DFT results

W1−xMox (x = 0.25) (Im-3m), randomly substituted solid solution by r2SCAN → enthalpy of mixing 1.0 meV per atom, alloy interaction parameter 0.005 eV per shared site, D_calc 16.97 g/cm3, relative excess volume V^E/V_Vegard 0.0 %
MoxZr1−xSe2 (x = 0.75) (R3m), randomly substituted solid solution by r2SCAN+rVV10 → enthalpy of mixing 63.7 meV per atom, alloy interaction parameter 1.019 eV per shared site, net spin magnetization 0.02 μ_B/atom, D_calc 6.48 g/cm3, relative excess volume V^E/V_Vegard -1.1 %
Sc0.108Y0.892N (Fm-3m), random alloy by r2SCAN → enthalpy of mixing 23.9 meV per atom, alloy interaction parameter 0.497 eV per shared site, D_calc 5.69 g/cm3, relative excess volume V^E/V_Vegard 0.3 %
ZrxHf1−xVSi (x = 0.75) (P4/nmm), randomly substituted solid solution by r2SCAN → enthalpy of mixing 0.8 meV per atom, alloy interaction parameter 0.012 eV per shared site, net spin magnetization 0.00 μ_B/atom, D_calc 6.56 g/cm3, relative excess volume V^E/V_Vegard 0.0 %
Pb0.257Ge0.743Te (Fm-3m), random alloy by r2SCAN+rVV10 (remark: The cell didn't keep the structure that is given, since the atoms of one kind of site moved 0.17 Å together, so its values are those of a distorted form) → enthalpy of mixing 8.9 meV per atom, alloy interaction parameter 0.094 eV per shared site, D_calc 6.62 g/cm3, relative excess volume V^E/V_Vegard 4.9 %
TixHf1−xSi (x = 0.75) (Pnma), randomly substituted solid solution by r2SCAN → enthalpy of mixing 17.1 meV per atom, alloy interaction parameter 0.182 eV per shared site, D_calc 5.88 g/cm3, relative excess volume V^E/V_Vegard 0.5 %
GaSb0.489P0.511 (F-43m), random alloy by r2SCAN+rVV10 → enthalpy of mixing 55.5 meV per atom, alloy interaction parameter 0.445 eV per shared site, D_calc 5.05 g/cm3, relative excess volume V^E/V_Vegard -0.3 %
Ca0.375Sr0.625SiO3 (P-1), random alloy by r2SCAN → enthalpy of mixing 3.1 meV per atom, alloy interaction parameter 0.066 eV per shared site, D_calc 3.58 g/cm3, relative excess volume V^E/V_Vegard 0.1 %
MoxW1−xO3 (x = 0.625) (P21/c), randomly substituted solid solution by r2SCAN → enthalpy of mixing 3.5 meV per atom, alloy interaction parameter 0.060 eV per shared site, D_calc 5.49 g/cm3, relative excess volume V^E/V_Vegard -0.2 %
RuSi0.5Zr0.5 (Pm-3m), random alloy by r2SCAN → enthalpy of mixing 2.7 meV per atom, alloy interaction parameter 0.021 eV per shared site, D_calc 8.99 g/cm3, relative excess volume V^E/V_Vegard 1.0 %
BPxAs1−xO4 (x = 0.476) (I-4), randomly substituted solid solution by r2SCAN → enthalpy of mixing 2.9 meV per atom, alloy interaction parameter 0.069 eV per shared site, D_calc 3.25 g/cm3, relative excess volume V^E/V_Vegard 0.0 %
Ni3Si0.5Sn0.5 (Pm-3m), random alloy by r2SCAN → enthalpy of mixing 25.1 meV per atom, alloy interaction parameter 0.401 eV per shared site, D_calc 9.02 g/cm3, relative excess volume V^E/V_Vegard 0.5 %
AlSb0.109P0.891 (F-43m), random alloy by r2SCAN+rVV10 → enthalpy of mixing 23.8 meV per atom, alloy interaction parameter 0.490 eV per shared site, D_calc 2.65 g/cm3, relative excess volume V^E/V_Vegard -0.3 %
WxPt1−xSe2 (x = 0.95) (P63/mmc), randomly substituted solid solution by r2SCAN+rVV10 → enthalpy of mixing 25.9 meV per atom, alloy interaction parameter 1.634 eV per shared site, net spin magnetization 0.00 μ_B/atom, D_calc 9.08 g/cm3, relative excess volume V^E/V_Vegard 0.8 %
ScxMg1−xS (x = 0.233) (Fm-3m), randomly substituted solid solution by r2SCAN → enthalpy of mixing 59.0 meV per atom, alloy interaction parameter 0.659 eV per shared site, D_calc 2.87 g/cm3, relative excess volume V^E/V_Vegard 0.5 %
YxCa1−xGe (x = 0.233) (Cmcm), randomly substituted solid solution by r2SCAN → enthalpy of mixing 25.9 meV per atom, alloy interaction parameter 0.290 eV per shared site, D_calc 4.28 g/cm3, relative excess volume V^E/V_Vegard -0.5 %
Cu0.5Ag0.5CrSe2 (R3m), random alloy by r2SCAN → enthalpy of mixing 18.6 meV per atom, alloy interaction parameter 0.297 eV per shared site, net spin magnetization 0.00 μ_B/atom, D_calc 6.09 g/cm3, relative excess volume V^E/V_Vegard 0.1 %
TixHf1−xO2 (x = 0.95) (Pbca), randomly substituted solid solution by r2SCAN → enthalpy of mixing 3.9 meV per atom, alloy interaction parameter 0.247 eV per shared site, D_calc 4.41 g/cm3, relative excess volume V^E/V_Vegard 0.0 %
C1−xSnx (x = 0.067) (Fd-3m), randomly substituted solid solution by r2SCAN (remark: Its mixing energy is beyond any such alloy's, so the calculation probably failed) → enthalpy of mixing 734.3 meV per atom, alloy interaction parameter 11.801 eV per shared site, D_calc 4.64 g/cm3, relative excess volume V^E/V_Vegard 2.9 %
Zr0.25Sc0.75Ge2 (Cmcm), random alloy by r2SCAN → enthalpy of mixing -7.4 meV per atom, alloy interaction parameter -0.119 eV per shared site, D_calc 6.09 g/cm3, relative excess volume V^E/V_Vegard -0.2 %
SrGa3.6Al0.4O7 (C2/c), randomly substituted solid solution by r2SCAN → enthalpy of mixing 1.1 meV per atom, alloy interaction parameter 0.036 eV per shared site, D_calc 4.52 g/cm3, relative excess volume V^E/V_Vegard 0.0 %
LaxY1−xIr3B2 (x = 0.267) (P6/mmm), randomly substituted solid solution by r2SCAN → enthalpy of mixing 3.9 meV per atom, alloy interaction parameter 0.121 eV per shared site, D_calc 14.35 g/cm3, relative excess volume V^E/V_Vegard 0.1 %
Al3.5B0.5C3 (R-3m), randomly substituted solid solution by r2SCAN → enthalpy of mixing 46.0 meV per atom, alloy interaction parameter 0.736 eV per shared site, D_calc 2.92 g/cm3, relative excess volume V^E/V_Vegard 2.9 %
MgGexSi1−xAs2 (x = 0.75) (I-42d), randomly substituted solid solution by r2SCAN → enthalpy of mixing 0.4 meV per atom, alloy interaction parameter 0.009 eV per shared site, D_calc 4.02 g/cm3, relative excess volume V^E/V_Vegard 0.0 %
VxMn1−xO2 (x = 0.25) (Pnma), randomly substituted solid solution by r2SCAN+U → enthalpy of mixing -5.3 meV per atom, alloy interaction parameter -0.086 eV per shared site, net spin magnetization 0.83 μ_B/atom, D_calc 4.65 g/cm3, relative excess volume V^E/V_Vegard 1.0 %
InxGa1−xSe (x = 0.25) (R3m), randomly substituted solid solution by r2SCAN+rVV10 → enthalpy of mixing 10.5 meV per atom, alloy interaction parameter 0.112 eV per shared site, D_calc 5.16 g/cm3, relative excess volume V^E/V_Vegard 0.2 %
Ni0.5Cu0.5WO4 (P2/c), random alloy by r2SCAN+U → enthalpy of mixing 9.0 meV per atom, alloy interaction parameter 0.216 eV per shared site, net spin magnetization 0.00 μ_B/atom, D_calc 7.90 g/cm3, relative excess volume V^E/V_Vegard -1.0 %
In3Sc3WO12 (R-3), random alloy by r2SCAN → enthalpy of mixing 15.5 meV per atom, alloy interaction parameter 0.196 eV per shared site, D_calc 6.31 g/cm3, relative excess volume V^E/V_Vegard 0.2 %
Cu2Cd0.75Fe0.25GeSe4 (I-42m), randomly substituted solid solution by r2SCAN → enthalpy of mixing 2.0 meV per atom, alloy interaction parameter 0.083 eV per shared site, D_calc 5.61 g/cm3, relative excess volume V^E/V_Vegard 0.0 %
V3Ge0.5Al0.5 (Pm-3n), randomly substituted solid solution by r2SCAN → enthalpy of mixing 2.1 meV per atom, alloy interaction parameter 0.033 eV per shared site, net spin magnetization 0.00 μ_B/atom, D_calc 6.14 g/cm3, relative excess volume V^E/V_Vegard -0.2 %
LaRh1.5Co0.5Ge2 (I4/mmm), random alloy by r2SCAN → enthalpy of mixing 0.0 meV per atom, alloy interaction parameter 0.000 eV per shared site, D_calc 8.44 g/cm3, relative excess volume V^E/V_Vegard 0.3 %
AlxSc1−xN (x = 0.867) (P63mc), randomly substituted solid solution by r2SCAN → enthalpy of mixing 58.5 meV per atom, alloy interaction parameter 1.012 eV per shared site, D_calc 3.31 g/cm3, relative excess volume V^E/V_Vegard 0.6 %